Simulation summary

r2SCAN+rVV10//rev-vdW-DF2 predicts that C2H2 on Ru(10-15) (remark: the same calculation in rev-vdW-DF2 missed its lab check) has a chemisorption or physisorption energy (negative if bound) of -3.65 eV and a ΔE_form (ref. CH4(g) and H2(g)) of 1.26 eV.
PBE0-D3(BJ)/SMD//B3LYP-D4 with no outer waters and a literature proton hydration energy predicts that the loss of H⁺ from the neutral complex [WO2F(OH)(H2O)2] to give [WO2F(OH)2(H2O)]⁻ in water (remark: the same calculation in ωB97M-V/SMD missed its lab check; the method's mean absolute error on like measurements is 4.1 log units) has a −log Ka at 25 °C of 3.4.
scalar-relativistic r2SCAN gives an isolated La⁰–Ir⁰ atom pair (energetically most favorable electronic state identified) an energy spacing of the two most stable electronic configurations identified at an interatomic distance of 1.3 Å of 0.94 eV, an energy spacing of the two most stable electronic configurations identified at an interatomic distance of 1.4 Å of 0.88 eV, an energy spacing of the two most stable electronic configurations identified at an interatomic distance of 1.5 Å of 0.90 eV and an energy spacing of the two most stable electronic configurations identified at an interatomic distance of 1.6 Å of 0.93 eV.
PBE0-D3(BJ)//ωB97X-D3(BJ) gives gaseous InMe(NCO) (name: (isocyanato)(methyl)indium) (remark: not checked against measurements) a vertical IE of 7.93 eV, an adiabatic ionization potential of 6.96 eV, an electron affinity (vertical) of 1.69 eV, an adiabatic electron affinity EA_ad of 2.12 eV and a vertical photodetachment energy of the anion of 2.40 eV.